Task: estimate the r²SCAN+U result for BaF7MoZn (space group #14).
Answer: m*_DOS (electrons) 0.60 m_e, conduction band effective density of states Nc at room temperature 1.2e+19 cm⁻³, spacing of the two lowest conduction bands in the spin channel of the CBM 0.48 eV, hole DOS mass mdh 32 m_e, effective DOS Nv (T = 300 K) 4.6e+21 cm⁻³ and energy offset ΔE to the next same-spin valence band 0.00 eV

Q: What does r2SCAN give for Cu4La3Ni2 (space group #12)?
A: The Ni-site Vzz is 4.36 ×10²¹ V/m², the η of the EFG at Ni is 0.32, the unsigned quadrupole coupling constant (QCC) of Ni is 17.1 MHz and the position of the highest-frequency peak in the nickel NQR spectrum is 8.69 MHz.

Q: What does r²SCAN+rVV10 give for Cl6H8N2Nb (space group #225)?
A: The effective DOS Nv (T = 300 K) is 5.4e+20 cm⁻³, the energy offset ΔE to the next same-spin valence band is 2.39 eV and the energy separation between the spin-up and spin-down valence-band maxima is 2.41 eV.

Q: What does r²SCAN+rVV10 give for CH6Cl3HgN (space group #145)?
A: The E_form is -0.58 eV atom⁻¹.

Task: estimate the HSE06 result for LaMgRbS3 (space group #63).
Answer: computed minimum direct band gap 3.98 eV and computed Eg (with SOC) 3.85 eV

Q: What does r²SCAN+U give for LiCaCeCl6 (space group P-31c)?
A: The distance between the nearest lithium and chlorine atoms is 2.60 angstrom, the distance between the nearest calcium and chlorine atoms is 2.76 angstrom and the distance between the nearest cerium and chlorine atoms is 2.77 angstrom.

Task: estimate the r2SCAN result for ScHf3Pt12 (space group P4/mmm).
Answer: 3d-projected electron count per Sc site in the occupied bands 1.8, normalized first moment of the occupied Sc 3d projected density of states about EF -3.26 eV, 5d-projected electron count per Hf site in the occupied bands 2.9, normalized first moment of the occupied Hf 5d projected density of states about EF -4.04 eV, 5d-projected electron count per Pt site in the occupied bands 9.0 and normalized first moment of the occupied Pt 5d projected density of states about EF -3.69 eV

Task: estimate the r²SCAN+rVV10 result for Ce2CsTe6 (space group #38).
Answer: average QTAIM atomic volume of Cs 39.5 Å3, average QTAIM atomic volume of Ce 21.0 Å3 and average QTAIM atomic volume of Te 40.8 Å3